{"compound": "Ca2 Hf1 Ir3", "space_group": "No. 194", "method": "GGA-PBEsol", "remark": "without LO-TO splitting", "highest zone-center phonon [cm-1]": 255}
{"compound": "TaIrCoAl", "space_group": "P4mm", "method": "HSE", "density of states within about 0.4 eV of the Fermi level [states/eV per atom]": 0.430}
{"compound": "Ba2 O9 Sr1 V3", "space_group": "No. 164", "method": "HSE", "remark": "doubtful", "magnetic moment [μB/atom]": 0.07}
{"compound": "AgCu8", "space_group": "R-3", "system": "(10-11) surface, 7.6 Å film", "method": "GGA-PBEsol", "density of states within about 0.2 eV of the Fermi level [states/eV per atom]": 0.345}